Calculated properties

* PtNiGeSi (space group Pmm2, #25), at a pressure of 2.5 GPa: SevenNet-0 (machine-learned potential) lowest ω_opt(Γ) (< 0 if imaginary) 102.7 cm^-1
* Sr2MnSeO6 (space group I4/m, #87), constrained to the Sr2MnTeO6 lattice: PET-OMat-S (machine-learned potential) lowest ω_opt(Γ) (< 0 if imaginary) -45.46 cm^-1
* Ge3Se4O2 (space group P1), +1.2% biaxial strain in the (010) plane: DFT-r2SCAN lowest ω_opt(Γ) (< 0 if imaginary) 46.99 cm^-1, mean clamped-ion dielectric constant 6.327, isotropically averaged refractive index n(λ → ∞) 2.515
* CdHg4Se3Te2 (space group Imm2, #44), +0.8% (001) biaxial strain: PET-OMat-S (machine-learned potential) lowest ω_opt(Γ) (< 0 if imaginary) 20.20 cm^-1
* VCr3B2 (vanadium chromium boride) (space group Fmm2, #42): PET-OMat-S (machine-learned potential) lowest ω_opt(Γ) (< 0 if imaginary) -181.9 cm^-1
* CdRh2Al (space group Fm-3m): HISS lowest ω_opt(Γ) (< 0 if imaginary) 194.0 cm^-1
* CsKSbF6 (space group P3m1, #156), constrained to the CsKBiF6 lattice: SevenNet-0 (machine-learned potential) lowest ω_opt(Γ) (< 0 if imaginary) -42.42 cm^-1
* InAsS4 (space group I-4, #82): DFT-r2SCAN lowest ω_opt(Γ) (< 0 if imaginary) 75.84 cm^-1, mean clamped-ion dielectric constant 5.236, isotropically averaged refractive index n(λ → ∞) 2.288, birefringence Δn (ne − no) 0.059
* BaPdZn2 (space group R-3m): DFT-r2SCAN lowest ω_opt(Γ) (< 0 if imaginary) 52.23 cm^-1, phonon-limited basal-plane resistivity at room temperature 23.24 μΩ·cm, phonon-induced electrical resistivity in the c direction at room temperature 104.9 μΩ·cm, λep 0.603, mean free path of electrons at room temperature 5.248 nm
* PdSb2 (palladium antimonide) (space group Pnnm, #58): PET-OMAD-S (machine-learned potential) lowest ω_opt(Γ) (< 0 if imaginary) 66.54 cm^-1
* Rb2Ga2SiGe (space group P-6m2, #187), (0001) biaxial strain, ε∥ = +3%, ε⊥ = 0: MACE-MPA-0 (machine-learned potential) lowest ω_opt(Γ) (< 0 if imaginary) 38.97 cm^-1
* Pt4NbV3 (space group I4/mmm): DFT-HSE06 lowest ω_opt(Γ) (< 0 if imaginary) 80.47 cm^-1